Simulation summary

When HfPbSn [Amm2] (superlattice period 1 + 1) is calculated with DFT (r2SCAN), the density of states N(E) averaged over approximately EF ± 0.4 eV is 0.381 states/eV per atom.

When Nb3Sb [Pm-3n] is calculated with hybrid DFT (HSE06), the density of states N(E) averaged over approximately EF ± 0.4 eV is 0.445 states/eV per atom.